Simulation summary

## monoclinic hafnium dioxide (space group P2$_1$/c), Fe replacing Hf ($\mathrm{Fe_{Hf}}$), charge -2, spin 2, about C1 symmetry, nucleus: O with 3 Hf at 2.08 to 2.19 Å and 1 Fe at 2.31 Å, 2.31 Å from the atom with the most spin
HSE06 results
atomic p spin population ρ$_p$ (PAW sphere): 0.020 electrons

## low quartz (silicon dioxide), H-Al pair ($\mathrm{H_{i}}$–$\mathrm{Al_{Si}}$), charge +1, spin 1/2, about C1 symmetry, nucleus: O with 1 Si at 1.61 Å and 1 Al at 1.69 Å, 2.65 Å from the atom with the most spin
HSE06 results
remark: HSE06, which gave the structure, may spread the hole too far
atomic p spin population ρ$_p$ (PAW sphere): 0.210 electrons

## β-trisilicon tetranitride, Ta at an interstitial site ($\mathrm{Ta_{i}}$), charge -2, spin 1/2, about C1 symmetry, nucleus: N with 3 Si at 1.70 to 1.82 Å, 3.25 Å from the atom with the most spin
HSE06 results
remark: a lower, rearranged state exists
atomic p spin population ρ$_p$ (PAW sphere): 0.008 electrons

## InGaZnO4 (space group P2/m), vacancy of Ga, Ga and Zn ordered in rows, charge -2, spin 1/2, about Cs symmetry, nucleus: O with 2 Ga at 1.91 Å and 1 Zn at 1.99 Å, 2.59 Å from the atom with the most spin, mean of 2 alike
HSE06 results
remark: this charge is never the stable one; a lower, rearranged state exists; the state is in doubt
atomic p spin population ρ$_p$ (PAW sphere): 0.033 electrons

## corundum (aluminium oxide), H-N pair ($\mathrm{H_{i}}$–$\mathrm{N_{O}}$), charge -1, spin 1/2, about C1 symmetry, nucleus: O with 4 Al at 1.87 to 1.98 Å and 1 H at 2.04 Å, 2.04 Å from the atom with the most spin, mean of 2 alike
HSE06 results
remark: this charge is never the stable one
atomic p spin population ρ$_p$ (PAW sphere): 0.040 electrons